First-principles data

Calculations on IrPtAl2 (space group Cmme) with DFT (PBEsol) yield a formation energy per atom of -0.84 eV/atom. Calculations on MoZn4 (space group Im-3m) with TM yield a formation energy per atom of 0.82 eV/atom. Calculations on Ca2Se3 (space group I41md) with DFT-LDA yield a formation energy per atom of -1.52 eV/atom. Calculations on BaCaSnBi (space group Pmmm) with r2SCAN+SOC yield a formation energy per atom of -0.72 eV/atom. With r2SCAN meta-GGA, we obtain for K2TiBr4Cl2 (space group I4/mmm) a formation energy per atom of -1.89 eV/atom. With r2SCAN meta-GGA, we obtain for Mg2TeSe (space group P4/mmm) (1 + 1 superlattice) a formation energy per atom of -1.16 eV/atom. With HSE06 hybrid DFT, we obtain for AlIr2Sn2 (space group P-3m1) a formation energy per atom of -0.52 eV/atom. With AM05, we obtain for gallium orthovanadate (space group Cmcm) (remark: doubtful: it includes the strain energy of another functional's geometry) a formation energy per atom of -2.23 eV/atom.